r2SCAN with spin–orbit coupling run on Ag5BiO4 (P2_1/c, #14) finished: magnitude of the valence-band spin splitting = 0.00 meV, linear-in-k valence-band spin-splitting parameter = 0.00 eV Å, CB spin splitting = 0.00 meV, conduction-band spin-splitting coefficient α = 0.00 eV Å
r2SCAN with spin–orbit coupling run on W3MoTe4Se4 (P3m1, #156) finished: magnitude of the valence-band spin splitting = 8 meV, CB spin splitting = 18 meV
r2SCAN with spin–orbit coupling run on Sn2Si2O7 (P-1, #2) finished: magnitude of the valence-band spin splitting = 0.00 meV, linear-in-k valence-band spin-splitting parameter = 0.00 eV Å, CB spin splitting = 0.00 meV, conduction-band spin-splitting coefficient α = 0.00 eV Å
r2SCAN with spin–orbit coupling run on C7H9AuCl2N (C2/m, #12) finished: magnitude of the valence-band spin splitting = 0.00 meV, linear-in-k valence-band spin-splitting parameter = 0.00 eV Å, CB spin splitting = 0.00 meV, conduction-band spin-splitting coefficient α = 0.00 eV Å
r2SCAN with spin–orbit coupling run on AuSbSe (C2/c, #15) finished: magnitude of the valence-band spin splitting = 0.00 meV, linear-in-k valence-band spin-splitting parameter = 0.00 eV Å, CB spin splitting = 0.00 meV, conduction-band spin-splitting coefficient α = 0.00 eV Å
r2SCAN with spin–orbit coupling run on Ba3P2O (Pbam, #55) finished: magnitude of the valence-band spin splitting = 0.00 meV, linear-in-k valence-band spin-splitting parameter = 0.00 eV Å, CB spin splitting = 0.00 meV, conduction-band spin-splitting coefficient α = 0.00 eV Å
r2SCAN with spin–orbit coupling run on TlAuH2F8 (P-1, #2) finished: magnitude of the valence-band spin splitting = 0.00 meV, linear-in-k valence-band spin-splitting parameter = 0.00 eV Å, CB spin splitting = 0.00 meV, conduction-band spin-splitting coefficient α = 0.00 eV Å
r2SCAN with spin–orbit coupling run on C10H10BiBr5N2 (P-1, #2) finished: magnitude of the valence-band spin splitting = 0.00 meV, linear-in-k valence-band spin-splitting parameter = 0.00 eV Å, CB spin splitting = 0.00 meV, conduction-band spin-splitting coefficient α = 0.00 eV Å
r2SCAN with spin–orbit coupling run on In2(BF4)F (Cm) finished: magnitude of the valence-band spin splitting = 7 meV, CB spin splitting = 2 meV, conduction-band spin-splitting coefficient α = 0.35 eV Å
r2SCAN with spin–orbit coupling run on C20H12Cl2HgN2 (P2/c, #13) finished: magnitude of the valence-band spin splitting = 0.00 meV, linear-in-k valence-band spin-splitting parameter = 0.00 eV Å, CB spin splitting = 0.00 meV, conduction-band spin-splitting coefficient α = 0.00 eV Å
r2SCAN with spin–orbit coupling run on C14H15FN4O4 (P-1, #2) finished: magnitude of the valence-band spin splitting = 0.00 meV, linear-in-k valence-band spin-splitting parameter = 0.00 eV Å, CB spin splitting = 0.00 meV, conduction-band spin-splitting coefficient α = 0.00 eV Å
r2SCAN with spin–orbit coupling run on La5Si2BO13 (Pm, #6) finished: magnitude of the valence-band spin splitting = 0.00 meV, CB spin splitting = 0.00 meV